DFT results

Crystal & Symmetry & Case & Theory & Remark & Result \\
\hline
formation of 2 NH2* from N2H4* on Ru(0001) at a precoverage of 9.8 NH nm⁻² & - & slab area 1.02 × 10⁻¹⁴ cm² per cell & rev-vdW-DF2 & this method missed its lab check on clean surfaces' barriers; the barrier may be too high, as the path starts above the reactants' lowest state; the layer rearranges into a higher form than its reference, and a lower one may exist & energy of the transition state less that on the clean surface, both relative to the gas 1.21 eV \\
alpha-germanium telluride & R3m, no. 160 & interstitial K atom, dopant-favourable growth limit, μ_K − μ_K(elemental) = -2.15 eV & r2SCAN+rVV10 with HSE06 band edges & a lower state may be missing; the guest may have taken a host atom's site; not checked against measurements & formation energy with Fermi level at valence band top (charge +1) 2.60 eV \\
O_3≡Si• defect near the SiO2/Si(001) interface (model 3) & - & 3.6 Å into the amorphous SiO2 from interface 2, total charge 0, reaction: Si• + H2O → Si-OH + H & RPBE & one path at one site in one model; the released atom ends up bonded, not free; not checked against measurements & forward barrier 0.84 eV \\
W (110), bare & - & (cyclopentadienyl)tris(dimethylamido)hafnium adsorbed on a full inhibitor layer of trimethoxy(propyl)silane (bound by Si(nPr)(OMe)3 → SiC5H13O2* + CH2O* + ½ H2; 2.0 per nm²), 1.48 nm² of surface per supercell & optB88-vdW//r2SCAN+rVV10 & not checked against measurements & molecular adsorption energy (negative if bound) -1.16 eV \\
an adlayer of OH on Ru/Si-terminated CsCl-type RuSi(110) & - & 0.97 nm² cell & rev-vdW-DF2 & not checked against measurements; the surface itself rearranges & mean formation energy per adsorbate (14.4 per nm², against H2O(g) and H2(g)) -0.35 eV \\
monoclinic ZrO2 (P21/c) with uncompensated O vacancies on 3.12% of O sites & - & Zr32O62 supercell, zero stress & DFT (LDA) & not checked against measurements; the gap is narrow, which makes responses unsure & mean static permittivity (at fixed strain) 20.2; mean optical permittivity 6.19; lowest principal static permittivity (at fixed strain) 16.4; middle principal static permittivity (at fixed strain) 21.3; highest principal static permittivity (at fixed strain) 23.1 \\
two-atom system of uncharged Ti and La in free space & - & putative electronic ground state & scalar-relativistic r2SCAN & - & energy of the next electron configuration found above the lowest (1.5 Å apart) 0.23 eV; energy of the next electron configuration found above the lowest (1.6 Å apart) 0.01 eV; energy of the next electron configuration found above the lowest (1.8 Å apart) 0.34 eV; energy of the next electron configuration found above the lowest (2.2 Å apart) 0.04 eV \\
Ir(cod)Cp adsorbed on Ir(211) & - & cod: 1,5-cyclooctadiene & rev-vdW-DF2 & this method missed its lab check on binding energies & harmonic free energy of adsorption at 10 Pa (200 °C) -0.76 eV; harmonic free energy of adsorption at 10 Pa (300 °C) -0.47 eV; harmonic free energy of adsorption at 10 Pa (400 °C) -0.18 eV \\
alpha-MoSi2 & I4/mmm & S on Mo's site & RPBE & not checked against measurements & relaxation volume 7.3 Å³; slope of the formation energy with tensile biaxial strain in the (001) plane -114 meV/%; slope of the formation energy with tensile strain under uniaxial stress along [100] -43 meV/% \\
InGaZnO4 (amorphous) & - & O atom (bonded to 2 In and 1 Ga; 3.82 Å from the defect) at interstitial H (charge -1; as H on metal; nearest metals Zn at 1.6 Å, Zn at 1.7 Å, Ga at 2.5 Å, Ga at 2.8 Å and In at 3.5 Å) & DFT-r2SCAN & such values missed their lab check; a learned potential made the glass; usually not the lowest form at this charge; includes a lasting rearrangement of the glass & quadrupole coupling C_Q of ¹⁷O 5.54 MHz; field-gradient asymmetry η 0.59 \\
H-precovered Si0.5Ge0.5(001)-(2×1), reaction site excepted, under −2.0% epitaxial strain to match Si & - & reaction Si2H6(g) → SiH3* + SiH3* (dissociative adsorption; SiH3 goes to the Si atom and SiH3 to the Ge atom) at the two atoms of one dimer (bare Si and bare Ge), slab model with a 2.36 nm² lateral cell & r2SCAN+rVV10 & not checked against measurements; one random arrangement of the alloy & adsorption energy before reaction (negative if bound) -0.55 eV; reaction energy (from the separated reactants to the product) -2.37 eV \\
HF adsorbed on bare cubic TaN(100), distorted & - & coverage 0.65 per nm², reacted: split into F (on Ta) and H (on Ta), 1 F-H bond opened & rev-vdW-DF2 & the thin slab distorts; the surface is metastable, as it has a lower form & shortest bond from adsorbate F to surface Ta 1.92 Å \\